Simulation summary

With PBEsol (partly with r²SCAN force constants) + T-matrix, we obtain for a substitutional Ga impurity at the Al site (Ga_Al) in 2H-aluminum nitride (charge-neutral) (remark: not checked against measurements) a lowest phonon resonance frequency (sharp or broad resonance) in the scattering phase shifts of 5.7 THz.

With HSE06 on r²SCAN geometries, we obtain for an In atom (bonded to 6 O; to 5 O without the defect; 3.14 Å from the defect) at an O vacancy (charge +2; the missing O was bonded to 2 In and 1 Ga; nearest metals In at 2.1 Å, Ga at 2.2 Å, In at 2.5 Å, In at 2.9 Å and In at 3.1 Å) in amorphous InGaO_x (In/Ga = 1/2) (remark: such values missed their lab check, which had only other elements; a learned potential made the glass; includes a lasting rearrangement of the glass) a quadrupole coupling constant C_Q of ¹¹⁵In of 173 MHz.

With LAK on r²SCAN geometries, we obtain for the 108 O atoms in Ga₂O₃ in the amorphous state (pristine structure from quench run 7) (remark: such values missed their lab check; a learned potential made the glass) a mean absolute C_Q(¹⁷O) (all sites) of 4.97 MHz, a mean abs(C_Q) of ¹⁷O (99 sites, O–metal CN = 3) of 5.14 MHz and a mean abs(C_Q) of ¹⁷O (7 sites, O–metal CN = 4) of 2.43 MHz.

With r²SCAN, we obtain for N substituting for O, with H added, near the a-SiO₂/a-InGaZnO₄ interface (in the amorphous SiO₂, 1.3 Å away from interface 1) (remark: one site in one model; the passivant doesn't stay bonded at the defect; not checked against measurements) an energy required to remove the H atom to a free neutral atom at fixed defect charge +1 of 4.67 eV.

With r²SCAN, we obtain for an interstitial H atom neighboring a Si-on-C antisite defect (Hᵢ–Si_C) in 4H-silicon carbide (P6₃mc) (C(h) site, total magnetization 0 μ_B (q = +1) and 1 μ_B (q = 0), metastable structure at q = +1) (remark: one charge is never the lowest (negative U); one vibration describes it poorly; from an extrapolated curve; such barriers missed their lab check, and real ones can be far lower) a classical electron-capture energy barrier from the crossing of the configuration-coordinate curves, initial charge +1 of 0.08 eV, a Marcus activation energy for electron capture by the defect in charge state +1 of 0.01 eV and a hole capture barrier from Marcus theory (initial charge state 0) of 0.04 eV.

With HSE06 ΔSCF on r²SCAN+rVV10 geometries, we obtain for a C atom (in C9H17N2Zr; bonded to H, 2 C and Zr; one of 5 alike) of the adsorbed product of the step O-H* + ZrCp(NMe2)3 → O-Zr(C5H5)(NMe2)2* + HNMe2 on amorphous Ta2O5 with 4.7 OH per nm² (coverage 0.79 per nm²) (remark: not checked against measurements; one small patch, and a learned potential made the glass; the surface is metastable, as it has a lower form; the product may have lower forms) a C 1s BE shift referenced to C bonded to H, 2 C and Zr in gas-phase ZrCp(NMe2)3 of -0.24 eV.

With rev-vdW-DF2, we obtain for Te-site CH₃ substitutional in a freestanding trigonal-prismatic (2H) MoTe₂ monolayer (remark: the same atoms are lower as another defect; such values missed their lab check) a trap level Et − Ev (-/2-) of 1.69 eV, a trap depth Ec − Et (-/2-) of -0.58 eV and a vacuum-aligned ε(-1/-2) of -3.39 eV.

With DD-RSH-CAM, we obtain for an interstitial Mn atom (Mnᵢ) in silicon carbodiimide nitride (Aea2) (remark: a lower state may be missing; this method missed its lab check on levels) a no-phonon line energy for hole trapping by the defect in charge state +1 of 3.95 eV, an E_rel (h⁺ capture at q = +1) of 2.43 eV, an average phonon energy for hole capture in charge state +1 of 100 meV, a lower-bound estimate of the Huang–Rhys parameter S for hole trapping in charge state +1 of 24.3, a classical nonradiative hole-trapping barrier (defect charge +1 before capture) of 0.24 eV and a peak photon energy emitted if hole capture by the +1 charge state is radiative of 1.51 eV.

Calculations on a substitutional Se impurity at the O site (Se_O) in baddeleyite (zirconium oxide) (O site in a shell of 4 Zr, mean radius 2.21 Å, charge states +5 and +4 with net moments of 1 μB and 0 μB respectively) with r²SCAN (remark: it has rearranged away from the named sites; one charge is never the lowest (negative U); an unsure charge correction; one charge would lose its carrier to a band; the host also self-traps holes; such barriers missed their lab check, and real ones can be far lower) yield a classical hole trapping barrier from configuration-coordinate potential energy curves, defect charge +4 before capture of 0.37 eV.

Calculations on a Cl atom (bonded to Si; Cl-Si 2.03 Å; one of 2 alike) of intact adsorbed Si2Cl6 on bare monoclinic HfO2(001) (coverage 0.95 per nm²) with HSE06 ΔSCF on r²SCAN+rVV10 geometries (remark: not checked against measurements; the surface is metastable, as it has a lower form; at best metastable, as a reacted form is lower) yield a Cl 2p3/2 XPS chemical shift referenced to the Cl atom bonded to Si in the free Si₂Cl₆ molecule of -1.56 eV.

Calculations on the gas-phase ion-pair formation e⁻ + La(SiMe3)Cl2 → La(SiMe3)Cl⁺ (rearranged) + Cl⁻ + e⁻ with r²SCAN-D4//ωB97X-D3(BJ) (remark: not checked against measurements) yield a thermochemical reaction threshold ΔE(0 K) of 6.99 eV.

Calculations on an ordered monolayer of the carboxylic acid C19H38O2 (R-COOH → RCOO* + ½ H2, R = octadecyl) on bare (001) face of tetragonal W₂N adopting the β-Mo₂N structure (grafting density 3.64 molecules/nm², 2 per simulation cell) with optB88-vdW on rev-vdW-DF2 geometries (remark: not checked against measurements; the uncoated surface has a lower, rebuilt form) yield a ΔE_rxn per molecule (vs uncoated surface + gas, negative if favourable) of -4.86 eV.

With HISS + transition-state theory with a kT/h prefactor, we obtain for O vacancy close to the GaN(0001)/Al₂SiO₅ interface (0.8 Å into the amorphous Al2SiO5 from interface 1, the Ga face, (0001), of GaN against Al2SiO5, total charge +2, reaction: H in the O vacancy + H on a nearby anion → the vacancy + H2) (remark: one path at one site in one model; the reactants have a lower arrangement; not checked against measurements) a common logarithm of the forward rate coefficient in s⁻¹, with zero-point correction, at 125 °C of -5.1 and a common logarithm of the forward rate coefficient in s⁻¹, with zero-point correction, at 400 °C of 2.5.

Calculations on the reaction MoO2F2* → MoOF2* + O* on Mo(110) precovered with 10.7 F per nm² (1.12 nm² cell) with optB88-vdW//rev-vdW-DF2 (remark: the same calculation in rev-vdW-DF2 missed its lab check on clean surfaces' barriers; the layer has a lower arrangement that the search missed; the layer rearranges into a higher form than its reference, and a lower one may exist; only an estimate, as no saddle converged) yield a TS energy vs. gas-phase reactant of -2.84 eV.

Calculations on a C atom (in C4H12NSi; bonded to 2 H, N and C; one of 2 alike) of reacted SiH2(NEt2)2 (split into C4H12NSi (on Si) and C4H10N (on Si)) on Si(100)-p(2×2) (clean, buckled dimers) (surface concentration Γ = 0.42 nm⁻²) with PBEsol ΔSCF on r²SCAN+rVV10 geometries (remark: its lab check passed, but had no case like this; other products may be lower) yield a BE(C 1s) relative to E_vac of the surface prior to adsorption (single-line experimental calibration) of 291.08 eV.

With rev-vdW-DF2//r²SCAN+rVV10, we obtain for ZrCl₄ adsorbate on As–S-paired GaAs(100)-(2×2) (molecular adsorption, coverage 0.78 nm⁻²) (remark: not checked against measurements) an energy of adsorption, negative when adsorption is favorable of -0.82 eV.

With TASK, we obtain for Hf-site Ga near the a-HfO₂/a-InGaZnO₄ interface (z = 2.0 Å into a-HfO₂ (z = 0 at interface 2), bonding neighbors: 6 O) (remark: one site in one model; a metastable level in HSE06; the glass itself may hold the carrier; involves a charge at which the stack's own anions bond to each other; not converged with the cell's size; the same calculation in HSE06 missed its lab check) an Et − Ev (+1/0), a-InGaZnO₄ of 0.76 eV.

Calculations on Sc on Ga's site next to a vacancy of N in wurtzite GaN (P63mc) (charge +2, spin 1/2, about Cs symmetry, nucleus: Ga with 4 N at 1.93 to 2.00 Å, 5.52 Å from the atom with the most spin, mean of 2 alike) with PBEsol on HSE06 geometries (remark: rough, as it's sensitive to the k-mesh; the isotropic part lacks core polarization) yield an isotropic hyperfine parameter a(⁶⁹Ga) of 35.1 MHz and a dipolar hyperfine coupling T(⁶⁹Ga) (A∥ = A_iso + 2T) of 2.22 MHz.

With r²SCAN+rVV10, we obtain for the reaction MeOH → OMe* + H* (dissociative adsorption) on W(110), with half a layer of O in threefold hollows (2×1) (1.13 nm² cell) (remark: not checked against measurements) an adsorption energy before reaction (negative if bound) of -0.94 eV, an energy of reaction, from isolated reactants to product of -0.73 eV and an energy change from the separated reactants to the product, at the best site located of -2.22 eV.

With CCSD(T)//ωB97X-D3(BJ), we obtain for the gas-phase dissociative electron attachment e⁻ + SbH2(OtBu) → SbH(OtBu) + H⁻ (remark: not checked against measurements) a thermochemical reaction threshold ΔE(0 K) of 1.99 eV.

Calculations on the reaction Ga-O-H* + SiH3(NiPr2) → Ga-O-SiH3* + HNiPr2 (next cycle's ligand exchange; following O-H* + GaMe3 → O-GaMe2* + CH4 and then O-GaMe2* + H2O → O-GaMe(OH)* + CH4 and then O-GaMe(OH)* + H2O → O-Ga(OH)2* + CH4; the grafted Ga is bonded to one O and one OH of the surface) on α-cristobalite SiO₂(101) with a single-silanol density of 4.9 nm⁻² (computational cell spanning 1.63 nm^2) with r²SCAN+rVV10 (remark: the reference surface relaxed to a lower form; the starting fragment isn't quite the equation's) yield a highest occupied orbital energy E_HOMO of the unreacted slab (vacuum level at zero) of -7.65 eV, a vacuum-aligned lowest empty level of the slab before the surface reaction of -1.60 eV, an energy of the slab's highest occupied state with respect to vacuum after reaction and desorption of any gaseous byproduct of -7.40 eV and a position of the reacted slab's lowest empty electronic state relative to E_vac after release of any product gas of -1.73 eV.

With rev-vdW-DF2, we obtain for SiH3CH3 adsorbed on Si-terminated tetragonal MoSi2(112) precovered with 19.4 Mo per nm² (1.24 nm² cell) (remark: an adsorbed state may be short-lived; it may split as it lands) a smallest bond length between Si of the adsorbate and Mo of the surface of 2.74 Å, a smallest bond length between H of the adsorbate and Mo of the surface of 1.80 Å, a C-H bond length of the adsorbed species of 1.10 Å, a C-Si bond length of the adsorbed species of 1.89 Å and a length of the longest Si-H bond within the adsorbed species of 1.84 Å.

With ωB97X-D3(BJ), we obtain for the transition state of the gas-phase abstraction Co(Me-amd)2 + H → Co(CH3NC(CH3)NCH2)(Me-amd) + H2 (triplet path; Me-amd: N,N'-dimethylacetamidinate) (remark: spin-contaminated) an unsigned imaginary frequency νi of 835 cm⁻¹, a length of the additional Co-H bond between the two reactants of 1.60 Å, a Co–H Mayer BO (additional inter-reactant bond) of 0.58, a Σq_Hirshfeld (atoms of reactant 1) of 0.02 e and a sum of atomic spin populations over the first reactant of 2.10.

Calculations on Mg on Sc's site next to a vacancy of O in cubic Sc2O3 (Ia-3) (in its lowest form at each charge) with HSE06 (remark: not checked against measurements) yield a ΔEf (q = -1, EF = E_VBM) at a hydrostatic volume change ΔV/V0 = -1.5% of -15 meV, a ΔEf (q = -1, EF = E_VBM) at a hydrostatic volume change ΔV/V0 = +1.5% of 4 meV, a formation energy shift for q = -1 at EF = EV under -2% in-plane biaxial strain on (001), energetically preferred orientation of -137 meV, a formation energy shift for q = -1 at EF = EV under +2% in-plane biaxial strain on (001), energetically preferred orientation of -120 meV, a formation energy at -1% strain under [110] uniaxial stress relative to the unstrained crystal, charge state -1, energetically most favourable orientation, Fermi level at the valence band maximum of -30 meV and a formation energy at +1% strain under [110] uniaxial stress relative to the unstrained crystal, charge state -1, energetically most favourable orientation, Fermi level at the valence band maximum of -26 meV.

With TASK, we obtain for V_In near the In₀.₅Ga₀.₅As/InP(001) interface, with the In₀.₅Ga₀.₅As pseudomorphic (depth 2.2 Å in In₀.₅Ga₀.₅As from interface 1, 4 As nearest neighbours) (remark: one site in one model; the defect moves or rebonds away from this site; not converged with the cell's size; the same calculation in HSE06 missed its lab check) a U_eff = E(q+1) + E(q−1) − 2E(q) at q = +1 of 1.21 eV.

Calculations on interstitial oxygen close to the interface of m-HfO₂(001) with amorphous SiO₂ (2.3 Å into the monoclinic HfO2 from interface 2, bonded to 3 Hf at charge 0, bonded to 3 Hf at charge -2, Fermi level at the VBM of monoclinic HfO2, against O2 molecules) with HSE06 (remark: one site in one model; the defect moves or rebonds away from this site; not checked against measurements) yield a formation energy of the 0 charge state of 1.06 eV and a formation energy of the -1 charge state of 3.37 eV.

With PBEsol ΔSCF on r²SCAN+rVV10 geometries, we obtain for an Al atom (in CH3Al; bonded to C, and to 3 O of the surface) of the adsorbed product of the step AlMe2* → AlMe* + Me* (earlier: AlMe3 monomer dissociates at its bond to Me) on clean anatase TiO₂(101) (surface concentration Γ = 0.86 nm⁻²) (remark: its lab check passed, but had no case like this; its calibration, in a metal, may not carry over; the product may have lower forms) a BE(Al 2p3/2) relative to E_vac of the surface prior to adsorption (single-line experimental calibration) of 79.04 eV.

With HSE06 on r²SCAN geometries, we obtain for a Zn atom (bonded to 5 O; 3.46 Å from the defect) at an O vacancy (charge 0; the missing O was bonded to 1 In and 2 Ga; nearest metals Ga at 1.7 Å, Ga at 1.8 Å, In at 2.6 Å, In at 3.2 Å and Zn at 3.5 Å) in amorphous In-Ga-Zn-O (In:Ga:Zn = 2:3:1) (remark: such values missed their lab check; a learned potential made the glass) a ⁶⁷Zn C_Q of -24.7 MHz.

Calculations on the fourth intermediate in the aqueous cleavage of the Si-N bond of Si(NH2)(OH)2-N(SiH3)2 (a cluster model of silicon nitride) by HO2⁻ (keeping its O-O bond) (3 further explicit waters, etchant at 1 mol/L, associative path; at this point: adduct) with B3LYP-D4/C-PCM yield a r(Si–N_leaving) of 2.117 Å.

Calculations on a C dangling bond on a C adatom above a subsurface second-layer C, back-bonded to three Si, near the interface of SiO₂ with the polar (0001) and (000-1) faces of 4H-SiC (0.5 Å into the amorphous SiO2 from interface 1, the Si face, (0001), of 4H-SiC against SiO2, total charge +1, reaction: among the atoms of C-H + H on an anion, a step that breaks C-H and C-H and forms C-C, Si-C and H-H) with HSE06 (remark: one path at one site in one model; a more direct path may be much lower; more than one step, with one saddle converged; this method missed its lab check) yield a transition-state energy relative to the neutral DB, H₂ gas and a hole at the 4H-SiC valence-band edge of -1.49 eV.

Calculations on an O atom (bonded to 1 In, 1 Ga and 2 Zn; 2.95 Å from the defect) at an O vacancy with one H 3.1 Å away (charge -1; as H on metal; the missing O was bonded to 1 Ga and 2 Zn; the metals nearest to the vacant site are Zn at 1.6 Å, Ga at 1.6 Å, Zn at 2.2 Å, Zn at 2.6 Å and In at 3.3 Å) in amorphous In-Ga-Zn-O (In:Ga:Zn = 2:1:1) with r²SCAN (remark: not checked against measurements; a learned potential made the glass; the structure isn't a minimum in HSE06; it may ionize in a larger cell; metals trap two of the electrons, and in HSE06 such forms are almost never as stable as charge +1; without the cell's charged background, about 0.2 eV higher per unit of positive charge; with the core hole its sign may differ) yield an initial-state oxygen 1s core-electron binding energy minus its mean value in the film without defects of 0.37 eV and an initial-state chemical shift of the O 1s XPS binding energy from the same atom's defect-free value of 0.03 eV.

Calculations on gaseous Cr(CO)4(CNMe) (name: tetracarbonyl(methyl isocyanide)chromium) with binary-encounter-Bethe (BEB) theory on G0W0 levels//ωB97X-D3(BJ) (remark: not checked against measurements) yield a Maxwell-averaged electron ionisation rate coefficient ⟨σv⟩ at Te = 2 eV of 1.1e-15 m³/s, a Maxwell-averaged electron ionisation rate coefficient ⟨σv⟩ at Te = 3 eV of 6.1e-15 m³/s, a Maxwell-averaged electron ionisation rate coefficient ⟨σv⟩ at Te = 5 eV of 3.2e-14 m³/s and a Maxwell-averaged electron ionisation rate coefficient ⟨σv⟩ at Te = 10 eV of 1.5e-13 m³/s.